First-principles data

Compound; Symmetry; Case; Functional; Remark; Result
outward diffusion of F at the Al-terminated θ-CuAl2(001) surface; -; the most weakly bound atom of an adsorbed layer of 9.6 F atoms/nm² (7 per cell), with the others left on the surface, from its most stable site up to 2.15 Å deep to that on the surface; BEEF-vdW + harmonic transition-state theory on rescaled rev-vdW-DF2 geometries and vibrations; "not checked against measurements; the layer reconstructs the surface, and other reconstructions may be lower; a whole plane shifted sideways, so it may depend on the slab's size; metastable, as a structure with a displaced host atom lies lower; the saddle leads to a state with a displaced host atom"; "decadic logarithm of the 200 °C rate coefficient in s⁻¹ 9.1; decadic logarithm of the 300 °C rate coefficient in s⁻¹ 9.8; decadic logarithm of the 400 °C rate coefficient in s⁻¹ 10.2"
monoclinic HfO2; P21/c; F on O's site next to La on Hf's site, charge -1, spin 1/2, on the O site with 3 Hf at a mean 2.08 Å, about C1 symmetry, nucleus: Hf with 7 O at 2.07 to 2.25 Å, 3.17 Å from the atom with the most spin; HSE; this charge is never the stable one; "Voronoi spin population of the atom 0.177 electrons; PAW-sphere s spin population of the atom 0.001 electrons; site-projected net spin of p character (PAW sphere) 0.003 electrons; d-projected spin magnetization within the atom's PAW sphere 0.147 electrons"
IrAl; Pm-3m; randomly distributed substitutional Si on Al sites, c = 2.8/100 per lattice site, or 6% relative to Al sites only; GGA-PBEsol; -; N(E_F) 0.38 states/(eV atom)
AlAs; -; B atom occupying an As lattice site (B_As), uncharged, 2 unpaired e⁻; r²SCAN; "rough, as its electronic state depends on the k-points; sensitive to a small gap between the defect's levels"; "bond-stretching force constant k between B and its nearest Al neighbor 8.0 eV/Å²; bond-stretching force constant between boron and each of its 2nd to 4th closest aluminum atoms 3.2 eV/Å²"
fully hydrogen-covered diamond(111), a single H on each outermost C; -; etch step (*C)3CH + O(g) → (*C)3C• + OH(g) (O• taking H), cell area 0.88 nm²; HSE06-D3(BJ)//r²SCAN+rVV10 with a CCSD(T) cluster correction; "this method missed its lab check on barriers; a spin crossing wasn't calculated; no saddle was found; other bonds change too; semilocal DFT tends to lower or remove radicals' barriers; the barrier from the intact adsorbed state is unknown"; overall barrier height with desorption, max(E_j − E_i) for state j after state i 4.43 eV
equilibrium in water between reactants [TaF(OH)5]⁻ + HF and products [TaOF2(OH)2(H2O)]⁻ + H2O; -; -; LC-ωPBE-D3(BJ)/SMD//B3LYP-D4 with no outer waters; not checked against measurements, and ωB97M-V/SMD's mean absolute error on binding constants is 9.3 log units; logarithm of the equilibrium constant (log_10 K) at 25 °C 10.5
low-cristobalite SiO2(101) (single-silanol coverage: 4.9 nm⁻²); -; "band of the O-H stretch of hydrogen-bonded OH bonded to Si (the higher in wavenumber of 2 such; one mode per cell) at the reacting site before the step In-O-H* + HfCl4 → In-O-HfCl3* + HCl (earlier: InMe3 binds at O-H and loses Me as CH4, then H2O replaces the grafted group's Me with OH, releasing CH4 (twice)), simulation cell of 1.6 nm²"; rev-vdW-DF2; such values missed their lab check in r2SCAN+rVV10; harmonic frequency 3271 cm^-1
gas-phase proton-transfer reaction SiF4 + CH3SH → SiF3SCH3 + HF; -; -; transition-state theory with Eckart tunneling on PBE0-D3(BJ)//ωB97X-D3(BJ); the same calculation in ωB97M-V missed its lab check on rates; "log10 k at 100 °C (high-pressure limit, k in cm³ molecule⁻¹ s⁻¹) -32.9; log10 k at 200 °C (high-pressure limit, k in cm³ molecule⁻¹ s⁻¹) -28.9; log10 k at 300 °C (high-pressure limit, k in cm³ molecule⁻¹ s⁻¹) -26.2; log10 k at 400 °C (high-pressure limit, k in cm³ molecule⁻¹ s⁻¹) -24.3"
zero-bias junction of w-ZnO(0001) with O-terminated IrO2(101) on both sides; -; 8 cation planes thick, rutile IrO2 strained to fit the film, abrupt single-domain model; r²SCAN+rVV10; "not checked against measurements; sensitive to spin; a band edge is near the Fermi level in r2SCAN+rVV10, so carriers may spill into the film"; dielectric displacement at the film centre 80.6 μC/cm2
vapor-phase ligand metathesis of Ta(CH3O)5 with SiH2Cl2 giving Ta(CH3O)4Cl and SiH2ClOCH3; -; -; transition-state theory with Eckart tunneling on ωB97M-V//ωB97X-D3(BJ); "not checked against measurements; overstated, as the saddle lies below the reactants"; "log10 k at 100 °C (high-pressure limit, k in cm³ molecule⁻¹ s⁻¹) -12.0; log10 k at 200 °C (high-pressure limit, k in cm³ molecule⁻¹ s⁻¹) -13.0; log10 k at 300 °C (high-pressure limit, k in cm³ molecule⁻¹ s⁻¹) -13.6; log10 k at 400 °C (high-pressure limit, k in cm³ molecule⁻¹ s⁻¹) -14.0"
bare Si(001) slab with the (2×1) reconstruction; -; "band of the Ge-H stretch of GeH2 bonded to Ge (the lower in wavenumber of 2 such; one mode per cell) at the reacting site after the step Ge2H6(g) → Ge2H5* + H* (at the two atoms of one dimer (bare Si and bare Ge)), simulation cell of 2.4 nm²"; r²SCAN+rVV10; "not checked against measurements; the product may have lower forms"; IR intensity per cell from the dynamic dipole normal to the surface 6.1 km/mol
amorphous In-Ga-Zn oxide (In:Ga:Zn = 2:1:3); -; "In atom (bonded to 5 O and 1 H; to 6 O without the defect; 1.99 Å from the defect) at an O vacancy holding two H (charge +2; as one H on metal and a hydroxyl; the missing O was bonded to 2 In and 2 Zn; nearest metals In at 2.1 Å, In at 2.2 Å, Zn at 2.6 Å, Zn at 3.1 Å and Zn at 3.2 Å)"; r²SCAN; "not checked against measurements; a learned potential made the glass; without the cell's charged background, about 0.2 eV higher per unit of positive charge; with the core hole its sign may differ"; "ΔE_B(In 1s, initial state) with respect to the pristine-film In average 0.01 eV; initial-state ΔBE(In 1s) vs. the same atom without the defect 0.37 eV"
CuInP2S6-type monolayer of AgBiP2Se6 in its polar form; -; dipole aligned upward, vertical external field D/ε0, field positive when up, atoms frozen; r²SCAN+rVV10; not checked against measurements; "calculated band gap under an applied electric field of -2 V/nm 1.837 eV; calculated band gap under an applied electric field of -1 V/nm 1.838 eV; calculated band gap under an applied electric field of -0.4 V/nm 1.838 eV; calculated band gap under an applied electric field of 0 V/nm 1.838 eV; calculated band gap under an applied electric field of 0.4 V/nm 1.838 eV; calculated band gap under an applied electric field of 1 V/nm 1.838 eV"
amorphous In-Ga-Zn-O (In:Ga:Zn = 10:1:1); -; "In atom (bonded to 6 O; to 5 O without the defect; 2.83 Å from the defect) at an O vacancy holding two H (charge +2; as one H on metal and a hydroxyl; the missing O was bonded to 2 Ga and 1 Zn; nearest metals Ga at 1.8 Å, Zn at 1.9 Å, Ga at 2.8 Å, Ga at 3.2 Å and In at 3.5 Å)"; r²SCAN; "not checked against measurements; a learned potential made the glass; without the cell's charged background, about 0.2 eV higher per unit of positive charge; with the core hole its sign may differ"; "ΔE_B(In 1s, initial state) with respect to the pristine-film In average -0.08 eV; initial-state ΔBE(In 1s) vs. the same atom without the defect -0.13 eV"
CH3F* → CH3* + F* on Ir(100); -; -; r²SCAN+rVV10//rev-vdW-DF2; not checked against measurements; energy of reaction with all species adsorbed separately -1.06 eV
heterostructure of SiO2 on 4H-SiC with (1-100) substrate orientation; -; "C atom (bonded to 4 Si at 1.86 to 1.95 Å; 3.1 Å from the defect's centre; 3.7 Å into the 4H-SiC from the interface) at a C vacancy (charge +2; 5.6 Å into the 4H-SiC from the interface) in a stack"; PBEsol ΔSCF on HSE06 geometries; "atoms' shifts narrowly missed their lab check; one small model of the interface"; "defect-induced shift in the C 1s binding energy of the same atom 0.82 eV; C 1s core-level shift in the initial-state approximation, with respect to the same atom in the absence of the defect 0.95 eV; final-state contribution to the C 1s core-level shift relative to the same atom without the defect -0.13 eV"
InP; -; Pd atom occupying an In lattice site (Pd_In), total magnetic moment 2 μB for q = +1 and 3 μB for q = 0; HISS; "the same atoms are lower as another defect; the spin is unsure"; "ΔQ (+1/0) 2.02 amu^½ Å; largest single-atom relaxation between charge states +1 and 0 0.11 Å"
polar Pca2₁ phase of Hf0.5Zr0.5O2 with 6.25 cat.% Ba and compensating vacancies on 3.12% of O sites; -; in-plane lattice fixed to the polar phase's (111) plane at -2% biaxial strain, most stable orientation of this phase, one Hf15Zr15Ba2O62 special quasirandom structure; r²SCAN; not checked against measurements; "shortest cell edge in the pseudocubic setting 5.019 Å; intermediate axis length of the pseudocubic unit cell 5.108 Å; maximum pseudocubic lattice parameter 5.273 Å"
non-crystalline Ga-Zn oxide of metal composition Ga:Zn = 5:1; -; "O atom (bonded to 2 Ga and 2 Zn; 3.89 Å from the defect) at an O vacancy holding one H (charge +1; as H on metal; the missing O was bonded to 3 Ga; nearest metals Ga at 1.9 Å, Ga at 2.0 Å, Ga at 2.3 Å, Ga at 3.4 Å and Ga at 3.4 Å)"; HSE06 on r²SCAN geometries; "such values missed their lab check; a learned potential made the glass"; oxygen-17 quadrupolar coupling C_Q 2.72 MHz
non-crystalline In-Zn oxide of metal composition In:Zn = 2:1; -; In atom (bonded to 5 O at 2.06 to 2.14 Å), defect-free, melt-quenched sample 3; r²SCAN with semicore states; "such values missed their lab check, which had only other elements; a learned potential made the glass"; indium-115 quadrupolar coupling C_Q 182 MHz
reaction Ni(CH2CHCH2)(Cp)* → Ni(Cp)* + CH2CHCH2* on Ni-terminated δ-Ni2Si(100) (axes b < a < c) precovered with 4.8 I per nm²; -; A = 1.05 nm²; RPBE//rev-vdW-DF2; "a lower path may have been missed; DFT didn't follow the whole path; the reactant is unbound in this method, so this means little"; activation barrier relative to the adsorbed reactant 1.51 eV
interstitial oxygen near the SiO2/Si(110) heterointerface; -; site 5.7 Å deep on the a-SiO2 side of interface 2, coordination 1 H + 1 O for q = 0, 1 H + 1 Si for q = -2; TASK; "one site in one model; one charge is only metastable; the defect moves or rebonds away from this site; not converged with the cell's size; the same calculation in HSE06 missed its lab check"; energy of the -1/-2 charge transition level above the valence-band maximum of silicon -0.49 eV
hydrogenated amorphous silicon carbide (a-SiC:H, 42 at.% H, Si40C44H60 cell); -; reaction Si-Si + CH3OH → Si-OCH3 + H-Si of one molecule with one Si-Si bond, at one representative 2.38 Å bond, attacked Si coordinated to 3 C and 1 Si, leaving Si coordinated to 3 C and 1 Si at 97°, 109° and 115° to that bond; r²SCAN+rVV10; "the glass is a bond-switching model; other bonds change too"; "ΔZPE‡ relative to the separated gas molecule and glass host -0.07 eV; change in zero-point energy on reaction (from the free molecule and the empty glass) 0.01 eV"
in-plane F diffusion at the Ir(111)/TiN(111) coincidence interface (Ti-terminated TiN); -; domain-matched at 16:13 surface unit cells, 13.9° twist, TiN carrying strains of 0.8% and 0.8%; RPBE; "the same calculation in r2SCAN missed its lab check; an idealized interface; metastable, as the host can rebuild around the defect"; segregation energy from the energetically most favorable site in bulk iridium (negative if exothermic) -2.69 eV